DFT results

Pd1 Sb1 Zr6 in Pm-3, No. 200 / r²SCAN / electron-phonon coupling constant λ 0.292 / electrons' mean free path at 300 K 4.488 nm